DFT results

Compound	Symmetry	System	Functional	Remark	Result
zinc-blende GeSi	F-43m, no. 216	Mg_i, ordered model, q = +2, n_def = 1×10²⁰ cm⁻³, without phonon-carrier scattering	r2SCAN + T-matrix and Boltzmann transport	this method missed its lab check on dopants that give free carriers; the real, disordered material conducts heat much less well	mean phonon-defect scattering rate from the force-constant change alone (0.5 THz) 0.0015 ns⁻¹; mean phonon-defect scattering rate from the force-constant change alone (1 THz) 0.028 ns⁻¹; mean phonon-defect scattering rate from the force-constant change alone (1.5 THz) 0.19 ns⁻¹; mean phonon-defect scattering rate from the force-constant change alone (2 THz) 0.99 ns⁻¹; mean phonon-defect scattering rate from the force-constant change alone (3 THz) 25 ns⁻¹; mean phonon-defect scattering rate from the force-constant change alone (4 THz) 54 ns⁻¹
clean RuAl(110) surface after uptake of 12.0 H atoms/nm²	-	cell area 1.00 nm²	r2SCAN+rVV10	r2SCAN+rVV10's magnetism here may be an artefact; this method missed its lab check on level shifts	work function 4.93 eV; change in work function from the unmodified surface 0.10 eV
Ir(111), with a quarter layer of O in fcc hollows (2×2)	-	O atom (in C6H15O3Si; bonded to C and Si, and to Ir of the surface) of reacted Si(OEt)4 (split into C6H15O3Si (on Ir and O) and C2H5O (on Ir)), coverage 0.98 per nm²	PBEsol ΔSCF on r2SCAN+rVV10 geometries	not checked against measurements; other products may be lower	core-level O 1s binding-energy shift (relative to O bonded to C and Si in gaseous Si(OEt)4, after adding the adsorbate-free surface's work function) 0.05 eV
gas-phase ion-pair formation e⁻ + GaMe3(OMe2) → GaMe3⁻ + Me2O⁺ + e⁻	-	-	ωB97M-V//ωB97X-D3(BJ)	not checked against measurements	thermochemical threshold energy at 0 K 10.46 eV
third transition state in the aqueous cleavage of the Si-N bond of Si(NH2)3-N(CH3)2 (a cluster model of SiCN) by acid hydrolysis with H3O⁺	-	3 further explicit waters, etchant at 1 mol/L, associative path; at this point: Si-N breaks and H transfer	B3LYP-D4/C-PCM	-	Si-N distance (bond to the leaving group) 2.921 Å; magnitude of the imaginary frequency 112 cm-1
m-phase HfO2 (P21/c) with a germanium content of 18.8% of all cations	-	fully relaxed Hf26Ge6O64 supercell, one special quasi-random structure	HSE	the monoclinic phase is strongly distorted	mean static permittivity (at fixed strain) 17.2; lowest principal static permittivity (at fixed strain) 14.5; middle principal static permittivity (at fixed strain) 17.8; highest principal static permittivity (at fixed strain) 19.4
perovskite modification of SrHfO3	-	(110) film, -2% biaxial epitaxial strain, Pnma, apc ≤ bpc	PBEsol on r2SCAN+rVV10 geometries	this method missed its lab check	optical permittivity along a 4.45; optical permittivity along b 4.45; optical permittivity along c 4.42
gaseous SnCl3(NHMe)	-	name: trichloro(methylamido)tin	B2GP-PLYP-D3(BJ)//ωB97X-D3(BJ)	not checked against measurements	vertical ionization energy 9.72 eV; vertical electron affinity 0.63 eV; adiabatic electron affinity 2.01 eV; anion vertical detachment energy 3.45 eV